rhombohedral HgSbAs (R3m) | r2SCAN+rVV10 | energy of formation 0.07 eV per atom
chalcopyrite CuAlS2 (I-42d), temperature: 600, carriers: electrons, doping: 19 | r2SCAN meta-GGA | ratio of the best axis's peak power factor with electrons at 600 K by AMSET to the worst axis's at that doping 1.2 | peak figure of merit with electrons at 600 K for an assumed lattice 0.67 | electrons' deformation potential 2.4 eV | electronic permittivity, as AMSET was given it 6.0
(0 1 0) orthorhombic LiMg₃Hg surface (Cmcm) | r2SCAN meta-GGA | surface energy 0.85 J/m²
ThAl4Si2 (Cmmm) | r2SCAN, for the best-conducting or the mean polarisation | energy of the lowest plasmon for the best-conducting or the mean polarisation 15.65 eV
ZnSnSbP (I212121), temperature: 300 | r2SCAN+rVV10 | lattice thermal conductivity in its best direction at 300 K by the Boltzmann equation in r2SCAN 14.45 W/(m K) | mean lattice thermal conductivity with one isotope of each element at 300 K by the Boltzmann equation in r2SCAN 13.41 W/(m K) | share of the heat-carrying phonons' scattering that is by four-phonon collisions at 300 K by the Boltzmann equation in r2SCAN 13.0 % | free path beyond which half of the heat is carried at 300 K by the Boltzmann equation in r2SCAN 189.7 nm | lattice thermal conductivity along a at 300 K by the Boltzmann equation in r2SCAN 13.28 W/(m K) | lattice thermal conductivity along b at 300 K by the Boltzmann equation in r2SCAN 14.45 W/(m K)
RuRh8 (I4/mmm), (100) surface | r2SCAN meta-GGA | surface energy 2.65 J/m²
monoclinic Sc₂GeO₅ (P2₁/c) | r2SCAN meta-GGA | energy of formation -3.07 eV per atom
antiperovskite Sr₃GeO (Pnma) | HSE06 hybrid DFT | calculated band gap 0.73 eV
monoclinic VSCl (C2/m) | r2SCAN+rVV10 | net moment 0.67 μB per atom
monoclinic Zr₂TaC₂ (C2/c) | r2SCAN meta-GGA (remark: with spin-orbit coupling) | energy above competing phases 53 meV/atom
stannite-type Cu₂ZnGeS₄ | HSE06 hybrid DFT | calculated least direct gap 1.70 eV | calculated band gap with spin-orbit coupling 1.69 eV | density 4.32 g/cm³ | energy above competing phases 6 meV/atom [measured: band gap = 2.25 eV (stannite, 300 K, direct), density = 4.354 g/cm³ (stannite, 300 K, X-ray)]
cubic Nb₃W₅ (Im-3m) | r2SCAN meta-GGA | net moment 0.00 μB per atom
tetragonal Ag₂MgSiSe₄ (I-4) | r2SCAN meta-GGA | energy of formation -0.62 eV per atom
PKU-5 (Al4B6O15), (4-3-11) surface | r2SCAN meta-GGA | surface energy 1.31 J/m²
monoclinic Y₂MoO₆ | r2SCAN+U | density 5.36 g/cm³ | energy above competing phases -47 meV/atom
orthorhombic Pb₂TiO₄ (Pnma) | HSE06, of the electrons alone, at long wavelengths | birefringence 0.090 | refractive index 2.111